magnesium oxide (MgO) [Fm3̄m], Pb_Mg, charge +1, spin 1/2, about Oh symmetry, nucleus: Mg with 6 O at 2.03 to 2.11 Å, 4.27 Å from the atom with the most spin, mean of 6 alike by PBEsol on HSE06 geometries -> e²qQ/h for ²⁵Mg -3.31 MHz, atomic spin population (Voronoi partitioning) 0.008 electrons